DFT results

| compound | space group | theory | remark | bulk modulus [GPa] |
|---|---|---|---|---|
| Sr2Sc2Si2PN5 | P1 | DFT (PBEsol) | - | 102 |
| orthorhombic WRuAg₂ | Amm2 | PET-OMat-S (machine-learned potential) | - | 127 |
| tetragonal Ir₂InPb | P4/mmm | vdW-DF-cx | - | 171 |
| LiIn2BiI6 | R3 | DFT (PBEsol) | - | 9 |
| MgIn2GeO6 | R-3 | SevenNet-l3i5 (machine-learned potential) | - | 127 |
| orthorhombic BeSnPAs | I2₁2₁2₁ | PET-MAD-S 1.6 (machine-learned potential) | - | 68 |
| orthorhombic TiMoSi | Fmmm | PET-OMAD-S (machine-learned potential) | - | 178 |
| triclinic W₂SeS₂Te | P1 | rVV10 | doubtful: it relaxed to a cell whose proportions differ from the given one's by over 8% | 51 |
| orthorhombic ScInCdAl | Pmmm | hybrid DFT (HSE06) | - | 74 |
| orthorhombic Al₂Ga₃N₅ | Imm2 | DFT (r2SCAN) | - | 203 |
| tetragonal TaAgGa₂ | P4/mmm | DFT (PBEsol) | - | 149 |
| trigonal Cd₆SSe₄Te | P3m1 | Stillinger-Weber (force field) | - | 52 |
| orthorhombic Al₃As₂P | Imm2 | MACE-MPA-0+D3(BJ) (machine-learned potential) | - | 94 |
| orthorhombic Al₂S₂Se | Immm | DFT (PBEsol) | - | 69 |
| tetragonal KIn₂TaSe₄ | I-42m | DFT (PBEsol) | - | 21 |
| YPdP | P63/mmc | hybrid DFT (HSE06) | - | 122 |
| tetragonal CaMgS₂ | P4/mmm | DFT (PBEsol) | - | 68 |
| monoclinic Cd₂Sn₂As₂PSb | C2 | DFT (PBEsol) | - | 53 |
| rhombohedral Ni₃Zn₃Ga | R-3m | hybrid DFT (HSE06) | - | 131 |
| cubic AlPb₃ | Pm-3m | PET-OMAD-S (machine-learned potential) | - | 43 |
| tetragonal HfPdAl₂ | P4/mmm | hybrid DFT (HSE06) | - | 134 |
| tetragonal SrRu₂GeAs | I4mm | DFT (PBEsol) | - | 98 |
| monoclinic MgCdPb₄S₂Se₄ | Cm | DFT (PBEsol) | - | 41 |
| rhombohedral K₅H₄F | R-3m | DFT (PBEsol) | - | 17 |
| tetragonal TiRh₂Cu | P4/mmm | DFT (PBEsol) | - | 227 |
| monoclinic Al₄NP₂As | Cm | GFN1-xTB (tight binding) | - | 72 |
| hexagonal Hf₂BiN | P6₃/mmc | DFT (PBEsol) | - | 149 |
| tetragonal MgRh₂Si | P4/mmm | MACE-MPA-0 (machine-learned potential) | - | 159 |
| RbLi2SeCl | I4mm | vdW-DF2 | - | 23 |
| monoclinic In₂Si₂TeS₅ | Cm | SevenNet-l3i5+D3(BJ) (machine-learned potential) | - | 32 |
| hexagonal ScMoC₂ | P6₃/mmc | PET-MAD-S 1.6 (machine-learned potential) | - | 245 |
| MoSeTe | Pm | HSE06+D3(BJ) | - | 61 |